Computed values

CuAu-ordered Ga2AsP (space group P-4m2) by PBE (remark: doubtful: it includes the strain energy of another functional's geometry) → enthalpy of mixing ΔH_mix from the F4̄3m end members GaAs and GaP 8.911 meV atom⁻¹
YScAlInN₄ (space group Pmm2) by PBEsol → highest Gamma-point phonon wavenumber of the calculated cell 619.3 cm^-1
dipotassium molybdate (space group P1̄), substitutional barium on the potassium site (BaK) (site 2 of 2), 1 out of 8 by PBEsol (remark: doubtful: two programs disagree under PBEsol) → largest atomic spin magnetic moment 0.492 Bohr magnetons
ε-Cu₃Sn (space group Pmmn), (100) surface, 6.4 Å thick film by PBEsol → surface energy 1.1 J/m²
wolframite-type scandium tantalate by SevenNet-l3i5+D3(BJ) (machine-learned potential) → cell volume per atom 12 Å^3/atom
Pb₂GeSi₉C₁₂ (space group P3m1) by LDA → directionally averaged hole effective mass (harmonic mean) 0.618 m_0
Li₂TaNbO₆ (lithium tantalum niobium oxide) (space group R3̄) by PBEsol → calculated electronic band gap 2.8 eV
CeHf₃O₈ (cerium hafnium oxide) (space group Pm3̄m) by r2SCAN → calculated electronic band gap 2.3 eV
ordered Ge₀.₇₅Si₀.₂₅ (space group P6̄m2), neutral vacant silicon site (VSi), 32-atom host supercell, Ge-rich regime by r2SCAN → ΔEf 2.8 eV
GaAl₂P₃ (gallium aluminum phosphide) (space group P3m1), (112̄0) surface, 3.9 Å thick film by PBE0@PBE → electron affinity 3.2 eV
Hf₃S₅Te, substitutional bismuth on the tellurium site (BiTe) in a sheet, 1 out of 4 by HSE06 → calculated energy separation between the highest filled and lowest empty states 0.453 eV, cell spin magnetic moment 1 Bohr magnetons, largest atomic spin magnetic moment 0.310 Bohr magnetons
HfTiN (space group Pmn21), (100) surface, 6.3 Å film by PW91 → work function Φ 2.7 eV